| compound | system | theory | remark | E_diss at 0 K [eV] |
|---|---|---|---|---|
| the gas-phase dissociation NMe2⁻ → MeN=CH2 + H⁻ | parent molecule: dimethylaminyl radical | ωB97M-V//ωB97X-D3(BJ) | not checked against measurements | 1.16 |
| gas-phase dissociation ZrCp(NMe2)3⁺ → ZrCp(NMe2)2⁺ + NMe2 | - | ωB97M-V//ωB97X-D3(BJ) | not checked against measurements | 2.13 |
| gas-phase dissociation GeMe3Cl⁺ → GeMe3 + Cl⁺ | - | ωB97M-V//ωB97X-D3(BJ) | not checked against measurements | 7.96 |
| gas-phase dissociation Ru(MeCp)(NH2)⁻ → Ru(MeCp)⁻ + NH2 | - | ωB97M-V//ωB97X-D3(BJ) | not checked against measurements; a ground state's spin is unsure | 3.77 |
| the gas-phase dissociation Co(CO)(NO)(OH2)⁺ → Co(CO)(OH2) + NO⁺ | - | ωB97M-V//ωB97X-D3(BJ) | not checked against measurements; spin-contaminated | 4.34 |
| gas-phase dissociation NiCl2(SMe2)⁻ → NiCl2⁻ + Me2S | - | ωB97M-V//ωB97X-D3(BJ) | not checked against measurements | 0.33 |
| the gas-phase dissociation MoCl4(OtBu)⁻ → MoCl4 + OtBu⁻ | - | ωB97M-V//ωB97X-D3(BJ) | not checked against measurements | 4.22 |
| CF3⁻(g) → CF2⁻(g) + F(g) | - | ωB97M-V//ωB97X-D3(BJ) | not checked against measurements | 5.22 |
| dissociation of rearranged Ru(O)H2⁺ into Ru(O)H and H⁺ in the gas phase | - | ωB97M-V//ωB97X-D3(BJ) | not checked against measurements | 8.35 |
| gas-phase reaction AlCl(NiPr2)⁻ → AlCl + NiPr2⁻ | - | ωB97M-V//ωB97X-D3(BJ) | not checked against measurements | 2.74 |
| gas-phase dissociation Mo(NtBu)2F2⁻ → Mo(NtBu)2F + F⁻ | - | ωB97M-V//ωB97X-D3(BJ) | not checked against measurements | 3.33 |
| the gas-phase dissociation As(OEt)⁻ → As + OEt⁻ | - | ωB97M-V//ωB97X-D3(BJ) | not checked against measurements | 2.02 |
| gas-phase dissociation tBuBr⁻ (in loosely held pieces) → tBu⁻ + Br | parent molecule: tert-butyl bromide | ωB97M-V//ωB97X-D3(BJ) | not checked against measurements | 3.65 |
| gas-phase dissociation Hf(CF3)(OMe)3⁺ (rearranged) → Hf(OMe)3⁺ + CF3 | - | ωB97M-V//ωB97X-D3(BJ) | not checked against measurements | 0.85 |
| formation of the H⁺ fragment ion from gaseous CHFClI⁺ by neutral loss of CFClI | - | ωB97M-V//ωB97X-D3(BJ) | not checked against measurements | 7.67 |
| gas-phase dissociation AlF3(py)⁺ → AlF2(py) + F⁺ | py: pyridine | ωB97M-V//ωB97X-D3(BJ) | not checked against measurements | 14.09 |
| MoF(OH)⁺ → OH⁺ + MoF (gas phase) | - | ωB97M-V//ωB97X-D3(BJ) | not checked against measurements | 9.28 |
| gas-phase reaction CF3SO3H⁻ (weakly bound complex) → CF2SO2OH⁻ + F | parent molecule: trifluoromethanesulfonic acid | ωB97M-V//ωB97X-D3(BJ) | not checked against measurements | 4.33 |
| TiCl2Br⁻(g) → TiClBr⁻(g) + Cl(g) | - | ωB97M-V//ωB97X-D3(BJ) | not checked against measurements; a ground state's spin is unsure | 5.31 |
| dissociation of rearranged TeO2Br⁺ into TeOBr and O⁺ in the gas phase | - | ωB97M-V//ωB97X-D3(BJ) | not checked against measurements | 6.73 |
| PH2Cl⁻(g) → PHCl⁻(g) + H(g) | - | ωB97M-V//ωB97X-D3(BJ) | not checked against measurements | 2.43 |
| the gas-phase dissociation guan⁻ → (CH3)2NCNCH(CH3)2 + NiPr⁻ | parent molecule: the neutral radical of the N,N'-diisopropyl-2-dimethylamidoguanidinato ligand | ωB97M-V//ωB97X-D3(BJ) | not checked against measurements | 5.08 |
| neutral loss of F from rearranged gaseous SbHF2⁺ yielding the fragment ion SbHF⁺ | - | ωB97M-V//ωB97X-D3(BJ) | not checked against measurements | 4.08 |
| gas-phase dissociation ZnEt(OEt)⁻ → Zn(OEt) + C2H5⁻ | - | ωB97M-V//ωB97X-D3(BJ) | not checked against measurements; the ion is at best metastable | 3.09 |